First-principles data

With DFT-PBEsol, we obtain for BZrN2Cl in I-4m2, no. 119 an elastic Debye temperature of 409.0 K.
Calculations on Zr3GeO8 in P-43m, no. 215 with HISS yield an elastic Debye temperature of 642.4 K.
Calculations on Au2Ag3Cu2 in Cmmm with DFT-PBEsol yield an elastic Debye temperature of 238.3 K.
Calculations on Si2GeO6 in Cm with SevenNet-0 (machine-learned potential) yield an elastic Debye temperature of 799.9 K.
With PET-OMat-S (machine-learned potential), we obtain for ZrMn6AlIn4Sn in P-6m2, no. 187 an elastic Debye temperature of 321.1 K.
With SevenNet-0 (machine-learned potential), we obtain for Ca5NbO6 in C2/m, no. 12 an elastic Debye temperature of 525.3 K.
Calculations on LaLuO3 in C2/m with MACE-MPA-0 (machine-learned potential) yield an elastic Debye temperature of 280.7 K.
Calculations on Sc2Pt2Ga in Immm with DFT-PBEsol yield an elastic Debye temperature of 265.9 K.
Calculations on Cu3Sc2AlSiSe8 in P-4, no. 81 with PET-OMat-S (machine-learned potential) yield an elastic Debye temperature of 212.4 K.
Calculations on Zr2Al in Cmcm, no. 63 with DFT-r2SCAN yield an elastic Debye temperature of 390.6 K.
With DFT-PBEsol, we obtain for SrLa2S2F4 in I4/mmm, no. 139 an elastic Debye temperature of 379.2 K.
Calculations on Cu2ZrS3 in C2/m, no. 12 with PET-OMAD-S (machine-learned potential) yield an elastic Debye temperature of 269.0 K.